First-principles data

Task: estimate the DFT-PBEsol result for ordered Ta0.5Nb0.5Sb in #1 (ordered, space group P1).
Answer: energy relative to the Pc ordering 0.079 meV per atom